## Sc5SiS4 (#87)
GGA-PBEsol results
calculated electronic band gap: 0.00 eV

## MgTiBr6 (#148)
r²SCAN results
C13: 17.27 GPa
C33: 61.28 GPa
C44: 21.48 GPa
Poisson's ratio (Voigt–Reuss–Hill average): 0.207
polycrystalline P-wave velocity: 3.499 km s⁻¹
polycrystalline transverse sound velocity: 2.126 km s⁻¹